r²SCAN gives Mg at the coincidence interface of Cu(001) with TiN(001) (one solute atom per 0.83 nm², matched at 13:9 surface cells, rotated by 33.7°, TiN strained by 1.5% and 1.5%) (remark: not checked against measurements; an idealized interface, with no sites tried inside the TiN) a solute segregation energy to the free TiN fracture surface relative to a substitutional site in bulk Cu (negative if bound) of 1.08 eV.
PBEsol on rescaled r2SCAN geometries predicts that an unsupported (110) film with a thickness of 1.87 nm, made of tantalum(III) nitride (TaN) (Fm-3m) (12-atomic-layer-thick film) (remark: this method missed its lab check on elements' work functions) has a WF of 4.19 eV.
DD-PBE0 on HSE06 geometries gives a defect pair of B-site Si and B-site Si in h-boron nitride (P63/mmc) (at the measured lattice, charge +1, spin 1/2, about C1 symmetry, nucleus: N with 3 B at 1.45 Å, 3.07 Å from the atom with the most spin) a ¹⁴N Fermi contact hyperfine constant of 12.9 MHz, a ¹⁴N dipolar HFCC A_dip (A∥ = A_iso + 2A_dip) of 3.12 MHz, a ¹⁴N nuclear quadrupole coupling constant of -0.05 MHz and a N↑ − N↓ in the atom's Voronoi cell of 0.070 electrons.
rev-vdW-DF2 gives the band of the skeletal bend at C bonded to two C, Mo and N (mixed with the skeletal bend at CH bonded to two C and two Mo; the 2nd highest in wavenumber of 3 such; one mode per cell) at the reacting site after the step aniline → NHPh* + H* (aniline dissociates at a bond to H) on clean (110) surface of molybdenum (lateral cell size 1.1 nm²) (remark: such values missed their lab check in r2SCAN+rVV10; the product may have lower forms) a harmonic vibrational frequency of 567 cm^-1.
r2SCAN ΔSCF on r2SCAN+rVV10 geometries predicts that a C atom (in a molecule with no bond to the surface; bonded to 3 H and Al; one of 3 alike) of intact adsorbed Al2Me6 on hydroxylated alpha-phase Al2O3 (0001) with 15.3 × 10¹⁴ bridging OH groups per cm² (surface coverage 0.73 nm⁻²) (remark: not checked against measurements; partly dissociated, with a bond stretched by over 18%) has a core-level C 1s binding-energy shift (relative to C bonded to 3 H and Al in gaseous Al2Me6) of -1.81 eV, an initial-state part of the C 1s shift (relative to C bonded to 3 H and Al in gaseous Al2Me6) of -0.93 eV and a final-state (screening) part of the C 1s shift (relative to C bonded to 3 H and Al in gaseous Al2Me6) of -0.88 eV.
r2SCAN ΔSCF on r2SCAN+rVV10 geometries predicts that a surface O atom (bonded to 3 Hf, and to Zr of the adsorbate; 0.9 Å below the adsorbate-free surface's top heavy atom) beside the adsorbed product of the step ZrCl4 → ZrCl3* + Cl* on bare monoclinic HfO2(-111) (coverage 0.76 per nm²) (remark: its lab check passed, but had no case like this; the product may have lower forms) has an O 1s core-level binding energy (CLBE, from the surface's pre-adsorption vacuum level, aligned to one measured peak) of 535.77 eV, a ΔE_B(O 1s) relative to the substrate line of 0.29 eV, a ΔBE_initial(O 1s) vs. substrate peak of 0.26 eV and an O 1s core-level shift from the substrate line (final-state part only) of 0.03 eV.
HSE06-D3(BJ)//r2SCAN+rVV10 with a CCSD(T) cluster correction predicts that the etch step (*O)3SiF + HF(g) + MeOH(g) → (*O)2SiF2 + *OH + CH3OH(g) (HF breaking the Si-O back bond, with MeOH as the proton's relay) on amorphous SiO2 with 4.1 OH per nm² (at the Si that starts bonded to F at 1.58, O at 1.60, O at 1.61 and O at 1.63 Å, whose 1.63 Å bond breaks, 1.45 nm² cell) (remark: not checked against measurements; one patch of a glass that a learned potential made; one site of one small amorphous model; the reference surface relaxed to a lower form; the surface is metastable, as it has a lower form) has an energy of co-adsorption of both molecules prior to reaction (exothermic negative) of -1.18 eV, a reaction energy from separated reactants to separated products of -1.28 eV, a reaction energy before product desorption (relative to isolated reactants) of -1.99 eV and a desorption energy of the gas-phase product of 0.70 eV.
r2SCAN+rVV10//rev-vdW-DF2 gives the reaction SiH2Cl2* → SiHCl2* + H* on Co/Si-terminated CoSi(100) precovered with 1.9 (Cp) per nm² (1.56 nm² cell) (remark: not checked against measurements; the slab's lower magnetic state isn't used) a reaction energy relative to isolated adsorbed species, without coadsorbate interactions of -0.08 eV.